Q: What does a mean-field microkinetic model on rev-vdW-DF2 (worse than guessing on published processes) give for thermal ALD of Ru on Ru(10-15) from Ru(PhEt)(chd), then CH3OH (doses: 10 Pa for 2 s then 100 Pa for 10 s, with 5 s purges, PhEt: ethylbenzene, chd: 1,3-cyclohexadiene) (remark: this model missed its lab check; every site acts as a step edge in the model; the precursor already loosens a ligand as it lands; the model has no sink for the precursor's carbon, so any that stays limits growth; unlimited, CVD-like growth from an endless supply of gas, with solid C favoured)?
A: The net Ru growth per cycle (200 °C) is 1.2 atoms/nm².